Calculations on a substitutional Na impurity at the Mg site (Na_Mg) (site 2 of 2) in orthorhombic magnesium orthovanadate (No. 64) (1 out of 6) with EV93 yield a total spin magnetic moment of the cell of 1 μB and a maximum atom-resolved spin moment of 0.195 μB.
Calculations on a 2D sheet of rhombohedral TeSe2 (No. 166) (1 layer thick) with DFT-LDA yield a calculated direct band gap of 1.038 eV.
With r²SCAN+rVV10, we obtain for a sheet of CrPS4 (C2/m) (1 layer) a maximum atom-resolved spin moment of 2.994 μB.
With DFT (r2SCAN), we obtain for a hexagonal Y2PdAs2(10-10) slab (No. 186) (t_film = 11.0 Å) a work function Φ of 3.6 eV.